Computed values

r²SCAN+rVV10 gives Ba3Bi7Pt2(10-1) (P2/m) a surface energy of 0.55 J/m2.
r²SCAN predicts that Os3Se8 (R-3) has an atomic volume of 19.9 Å³/atom.
r²SCAN+U gives CuIn11O48W12 (Fmmm) an atomic volume of 12.1 Å³/atom.
r²SCAN predicts that ordered HfTa0.5Nb0.5C2 (R-3m) has a magnetic moment per atom of 0.00 μB per atom.